Simulation summary

elementary step SiCl2N(C(CH3)(NCH(CH3)2))(CH(CH3)2)* → SiClN(C(CH3)(NCH(CH3)2))(CH(CH3)2)* + Cl* over NiSi2(111) with Si termination by optB88-vdW//rev-vdW-DF2 (remark: not checked against measurements) => ΔrE for separately adsorbed species -0.30 eV
isolated system of one neutral chlorine atom and one neutral potassium atom, lowest state identified, spin-unrestricted SCF by scalar-relativistic ωB97M-V (remark: unlike r2SCAN's) => net number of unpaired electrons at 0.25 Å 2, net number of unpaired electrons at 1 Å 0.00
zircon-type hafnium silicate, v(O)–v(O), charge -3, spin 1/2, about C1 symmetry, nucleus: Si with 3 O at 1.71 to 1.75 Å, 2.66 Å from the atom with the most spin by r2SCAN on HSE06 geometries (remark: the isotropic part lacks core polarization) => isotropic part of the ²⁹Si hyperfine tensor 46.4 MHz, A_dip(²⁹Si) (A∥ = A_iso + 2A_dip) -10.6 MHz
overlayer of PF3 on Al-terminated NiAl(100), surface cell area 1.0 nm² by harmonic free energies on rev-vdW-DF2 (remark: not checked against measurements; rough, and ignores reactions; a lower bound, as no denser layer was counted) => equilibrium surface density of the adlayer, 200 °C, 10 Pa PF3 3.0 per nm², equilibrium surface density of the adlayer, 300 °C, 10 Pa PF3 3.0 per nm², equilibrium surface density of the adlayer, 400 °C, 10 Pa PF3 3.0 per nm²
amorphous Ta2O5 with 4.7 OH/nm², tetrakis(dimethylamido)hafnium adsorbed on a full inhibitor layer of acetic acid (bound by AcOH + OH* → C2H3O2* + H2O; 3.9 per nm²), less one molecule per cell,, 1.27 nm² surface unit cell, gas-phase pressure of 10 Pa by transition-state theory on HSE06-D3(BJ)//r2SCAN+rVV10 (remark: not checked against measurements; one patch of a glass that a learned potential made; the slab has a lower form; with estimated vibrations) => log10 of the fractional coverage of physisorbed or chemisorbed intact molecules in equilibrium with the gas at 250 °C, not counting reactions -7.7
InN (P63mc), Zr on In's site at the I1 stacking fault on (0001), charge +1 by DFT-r2SCAN => QTAIM charge of Zr in the site adjacent to the fault plane 2.31 e, d_min(Zr–X) at the site nearest the fault plane, X = any neighboring atom 2.088 Å, Bader charge on Zr in the bulk-like region far from the fault 2.31 e, distance between Zr and its closest neighboring atom, far from the fault 2.084 Å
P42/nmc-phase Hf0.5Zr0.5O2 whose cation sites are 6.25% Co and whose O sites are 3.12% vacant, the vacancies compensating the dopant, zero stress, one Hf15Zr15Co2O62 special quasirandom structure (SQS) by DFT-HSE06 (remark: not checked against measurements; the tetragonal cell is distorted, and is tetragonal only on average) => pseudocubic lattice parameter, shortest axis 5.069 Å, intermediate axis length of the pseudocubic unit cell 5.075 Å, largest pseudocubic lattice parameter 5.158 Å
InGaZnO4 in the amorphous state, In atom (bonded to 4 O; 3.28 Å from the defect) at an O vacancy holding one H (charge -1; as H on metal; the missing O was bonded to 2 Ga and 1 Zn; nearest metals Zn at 1.6 Å, Ga at 1.8 Å, Ga at 1.9 Å, Zn at 3.2 Å and In at 3.3 Å) by DFT-r2SCAN (remark: not checked against measurements; a learned potential made the glass; it may ionize in a larger cell; metals trap two of the electrons, and in HSE06 such forms are almost never as stable as charge +1; without the cell's charged background, about 0.2 eV higher per unit of positive charge; with the core hole its sign may differ) => In 1s XPS binding energy shift (initial-state approximation) referenced to the mean of all In sites in the defect-free film 0.09 eV, initial-state chemical shift of the In 1s XPS binding energy from the same atom's defect-free value 0.00 eV
Cl-terminated Si(100)-(2×1) (one Cl per dimer atom), etch step (*Si)2(*SiCl)SiCl + HCl(g) → (*Si)2SiCl2 + *SiHCl (HCl breaking the Si-Si dimer bond; biaxially strained by +2%), 1.23 nm² surface cell by r2SCAN+rVV10 => outward dipole moment of the cell at the TS relative to the unreacted surface -0.13 e Å, partial atomic charge (Hirshfeld) of the reacting Cl in the transition structure -0.19 e, partial atomic charge (Hirshfeld) of the reacting H in the transition structure -0.04 e, μ⊥(products adsorbed) − μ⊥(initial surface) per cell, positive toward the vacuum 0.01 e Å
a-In–Ga–Zn–O with cation ratio In:Ga:Zn = 1:3:6, O atom (neighbours Ga at 1.92 Å (which has 3 O), Zn at 1.95 Å (4 O), Zn at 2.09 Å (4 O), Zn at 2.11 Å (4 O); 2.79 Å from the defect) at an O vacancy (charge +1; the missing O was bonded to 1 In, 2 Ga and 1 Zn; nearest metals Ga at 1.7 Å, Zn at 2.2 Å, In at 2.6 Å, Ga at 2.8 Å and Ga at 3.1 Å) by DFT-r2SCAN (remark: not checked against measurements; a learned potential made the glass; this form is never the stable one in HSE06) => ¹⁷O a_iso -89.0 MHz, principal ¹⁷O HFCC (smallest in magnitude) -78.0 MHz, ¹⁷O hyperfine tensor eigenvalue of second-largest magnitude -78.0 MHz, largest-magnitude principal value of the ¹⁷O hyperfine tensor -112 MHz
single Sb atom adsorbed on W(110), prior to any reaction with the substrate by DFT-PBEsol (remark: the same calculation in r2SCAN+rVV10 missed its lab check) => binding energy relative to the free atom (positive = bound) 5.05 eV
germanium, In(Ge) center, at the measured lattice, charge -1, atom: Ge with 3 Ge at 2.43 Å and 1 In at 2.55 Å, 2.6 Å from the defect by PBEsol ΔSCF on r2SCAN geometries (remark: such values missed their lab check; one k-point can split like atoms by about 0.3 eV) => Ge 2p core-level binding energy shift from the defect-free crystal -0.55 eV
atomic H adsorbed on Si-terminated tetragonal MoSi2(112) precovered with 7.3 H per nm², 1.24 nm² cell by rev-vdW-DF2 => nearest-neighbour H_ads–Si_surf distance 1.50 Å
gas-phase reaction Sr(OtBu)2 → Sr(OtBu) + OtBu by a collision-limit estimate on ωB97M-V//PBE0-D3(BJ) (remark: not checked against measurements) => log10 of the upper limit to the high-pressure-limit rate constant (s⁻¹) at 200 °C -25.4, log10 of the upper limit to the high-pressure-limit rate constant (s⁻¹) at 300 °C -17.8, log10 of the upper limit to the high-pressure-limit rate constant (s⁻¹) at 400 °C -12.4
ScF3(100) slab at its fivefold-coordinated site, ligand transfer F* + Hacac → acac* + HF, which hands acac to a top Sc atom (originally bonded to 5 F), 1.62 nm² surface cell by r2SCAN+rVV10 (remark: this method missed its lab check on barriers; a higher saddle may lie on the way; a lower path may exist) => E(TS) − E(adsorbed state) 0.92 eV, TS energy relative to separated reactants -0.98 eV, reverse barrier from the adsorbed products 0.86 eV, max_(i<j) (Ej − Ei) along the reaction path, including desorption 1.03 eV
clean (010)-oriented NiSi surface (Pnma convention, b shorter than a and c), C atom (in CH3; bonded to 3 H, and to Si of the surface; 1.5 Å above the adsorbate-free surface's top heavy atom) of reacted GaMe3 (split into CH3Ga (on Ni and Si) and 2 × CH3 (on Si)), at a coverage of 0.89/nm² by r2SCAN ΔSCF on r2SCAN+rVV10 geometries (remark: not checked against measurements; the thin slab distorts; the surface is metastable, as it has a lower form; other products may be lower) => EB(C 1s) + Φ(adsorbate-free surface) − EB(C 1s, C bonded to 3 H and Ga in gas-phase GaMe3) -1.15 eV, initial-state part of the C 1s shift (relative to C bonded to 3 H and Ga in gaseous GaMe3, after adding the adsorbate-free surface's work function) 1.39 eV, final-state (screening) part of the C 1s shift (relative to C bonded to 3 H and Ga in gaseous GaMe3, after adding the adsorbate-free surface's work function) -2.54 eV
amorphous In-Zn mixed oxide with a molar In-to-Zn ratio of 5:1, In atom (bonded to 5 O and 1 H; to 6 O without the defect; 1.99 Å from the defect) at an O vacancy holding one H (charge +1; as H on metal; the missing O was bonded to 4 In and 1 Zn; nearest metals Zn at 1.9 Å, In at 2.4 Å, In at 2.6 Å, In at 2.8 Å and In at 2.8 Å) by HSE06 on r2SCAN geometries (remark: such values missed their lab check, which had only other elements; a learned potential made the glass) => ¹¹⁵In C_Q 210 MHz
gas-phase dissociative ionization e⁻ + ZrCpF3 → ZrCpF2⁺ + F + 2 e⁻ by ωB97M-V//ωB97X-D3(BJ) (remark: not checked against measurements) => thermochemical reaction threshold ΔE(0 K) 13.20 eV
P42/nmc-phase ZrO2 whose cation sites are 6.25% Al and whose O sites are 1.56% vacant, the vacancies compensating the dopant, in-plane lattice fixed to the polar phase's (111) plane at -3% biaxial strain, most stable orientation of this phase, one Zr30Al2O63 special quasirandom structure by DFT-r2SCAN (remark: the same calculation in r2SCAN+rVV10 missed its lab check) => energy relative to the antipolar Pbca film -47.6 meV per formula unit
isolated system of one neutral potassium atom and one neutral hafnium atom, lowest state identified, spin-unrestricted SCF by scalar-relativistic r2SCAN => spin-squared expectation value ⟨S²⟩ at 0.7 Å 3.76, spin-squared expectation value ⟨S²⟩ at 0.8 Å 0.76, spin-squared expectation value ⟨S²⟩ at 0.9 Å 0.77, spin-squared expectation value ⟨S²⟩ at 1 Å 0.76, spin-squared expectation value ⟨S²⟩ at 1.1 Å 0.75, spin-squared expectation value ⟨S²⟩ at 1.2 Å 3.76
H_i in a-In-Ga-O (In:Ga = 1:5), average of all samples by DD-PBE0 + transition-state theory with r2SCAN prefactors (remark: a learned potential made the glass; the activation energy is too high, to judge by measurements) => log10 of the defect diffusivity in cm²/s, charge +1, 100 °C -20.0, log10 of the defect diffusivity in cm²/s, charge +1, 200 °C -16.0, log10 of the defect diffusivity in cm²/s, charge +1, 300 °C -13.4, log10 of the defect diffusivity in cm²/s, charge +1, 400 °C -11.6
polar orthorhombic (Pca21) Hf0.5Zr0.5O2 with Zn on 3.12% of the cation sites and compensating vacancies on 1.56% of the O sites, stress-free, one quasi-random Zr16Hf15ZnO63 cell, uniform polarization reversal through the tetragonal structure by r2SCAN+rVV10 (remark: this method missed its lab check; real films switch at far lower fields) => forward intrinsic coercive field (maximum-slope estimate from the switching path) 10.9 MV/cm, Ec,int from the path's maximum slope, backward direction 10.3 MV/cm
metal–ferroelectric–metal stack (P4mm PbTiO3 (001) film, RhAl (001) electrodes with Rh termination, short-circuited), 17 cation planes with TiO2 outermost, RhAl (structure type CsCl) strained to the film's in-plane cell, sharp-interface monodomain model by PBEsol on r2SCAN+rVV10 geometries (remark: not checked against measurements; the electrode is strained by up to 7.8%; carriers spilled into the film in r2SCAN+rVV10, so barriers and fields reflect a pinned band edge, not the interface) => electric field across the film thickness (negative when opposing the polarisation) -2.9 MV/cm
clean (111) surface of iridium, surface Ir atom (bonded to H and 9 Ir, and to C of the adsorbate; 0.2 Å above the adsorbate-free surface's top heavy atom) beside reacted CH2 (split into CH (on Ir) and H (on Ir)), at a coverage of 0.98/nm² by r2SCAN ΔSCF on r2SCAN+rVV10 geometries (remark: other products may be lower) => Ir 4f7/2 BE (vs. EF, one-point calibration to experiment) 60.86 eV, XPS chemical shift of Ir 4f7/2 from the substrate component 0.05 eV, Ir 4f7/2 initial-state shift vs. the substrate line -0.19 eV, Ir 4f7/2 XPS shift due to final-state effects, measured from the substrate's own peak 0.24 eV
SiH2(NHtBu)2 adsorbed on α-cristobalite SiO2(101) with 4.9 single silanols per nm², coverage 0.61 per nm², intact by HSE06-D3//r2SCAN+rVV10 (remark: the same calculation in r2SCAN+rVV10 missed its lab check) => adsorption energy (negative if bound) -1.20 eV
elementary reaction Ti(CH3C(CH2)CH3)I3* → TiI3* + CH3C(CH2)CH3* on the Al termination of Al3Ti(110) by rev-vdW-DF2 (remark: this method puts whole depositions too far uphill) => ΔrE for separately adsorbed species -0.16 eV
added Ru atom in a-La2Si2O7, charge state q = -1, lowest-energy site per supercell, averaged over supercells by DFT-r2SCAN (remark: a learned potential made the glass) => q_Bader(Ru) 0.03 e, total magnetic moment 1 μ_B
4H-silicon carbide, v(Si)–Mg(Si), 4H polytype, charge +1, spin 3/2, on the quasi-cubic site of Si and the quasi-cubic site of Si, about C1 symmetry, nucleus: Si with 4 C at 1.85 to 1.90 Å, 1.85 Å from the atom with the most spin by PBEsol on HSE06 geometries (remark: a state with opposed spins is lower; the ground state is unsure) => net unpaired spin inside the atomic Voronoi polyhedron 0.022 electrons
a single Ir adatom on Mo(211) by r2SCAN+rVV10 (remark: the program warned about an electronic state; the slab's magnetism may be an artefact) => shortest adatom–Mo bond length at the saddle point of the hop with the lowest activation energy 2.48 Å, perpendicular height at the transition state for the most favourable hop, referenced to the clean surface's highest atom 1.21 Å, Bader charge at the saddle point for the most favorable hop -0.93 e, magnitude of the Hirshfeld atomic spin population N↑ − N↓ of the adatom at the easiest hop's saddle point 0.03 μ_B
rhombohedral lithium niobate (R3c, no. 161), Cl(i) center by DD-RSH-CAM (remark: the guest may have taken a host atom's site; this charge state isn't settled) => shortest Cl–O separation, defect charge +5 1.47 Å, shortest Cl–O separation, defect charge +3 1.57 Å, shortest Cl–O separation, defect charge +1 1.65 Å
aqueous conversion of [Sr(NH3)(H2O)8]²⁺ (tricapped trigonal prismatic, singlet) to [Sr(NH3)(H2O)7]²⁺ (square antiprismatic, singlet), H₂O(l) used to balance the equation by LC-ωPBE-D3(BJ)/SMD//B3LYP-D4 with no outer waters (remark: not checked against measurements) => standard free energy change ΔG° at 25 °C -12.8 kJ/mol
amorphous Si46N32C26H28 (SiCN:H, [H] = 21 at.%), one HF molecule by r2SCAN on r2SCAN+rVV10 geometries (remark: not checked against measurements; the glass is a bond-switching model; for the intact gas, which may also react with the glass; may be too low, as a cell with no path isn't counted; in some cells the gas reacts beyond the saddle, or one of the path's saddles is unconfirmed, so the barrier may be too low) => median activation energy of permeability for 3 model cells (peak of the lowest-barrier path across the glass, gas-phase reference) 0.50 eV, median diffusion barrier over 3 cells (highest point on the lowest-barrier path through the glass, relative to the lowest-energy site) 1.12 eV